Crystal	System	Functional	Remark	Binding energy of the Ir 4f7/2 photoemission line (zero at the Fermi level, calibrated using one measured line) [eV]	Ir 4f7/2 relative binding energy (substrate line set to zero) [eV]	Ir 4f7/2 initial-state shift vs. the substrate line [eV]	Ir 4f7/2 XPS shift due to final-state effects, measured from the substrate's own peak [eV]
Ir(111)-(2×2) with 0.25 ML of O in fcc sites	surface Ir atom (bonded to 9 Ir, and to Si of the adsorbate; 1.2 Å below the adsorbate-free surface's top heavy atom) beside reacted SiHCl3 (split into Cl2Si (on Ir and O), H (on O) and Cl (on Ir)), adsorbate coverage of 0.98 per nm²	r2SCAN ΔSCF on r2SCAN+rVV10 geometries	its lab check passed, but had no case like this; other products may be lower	60.61	-0.20	-0.40	0.20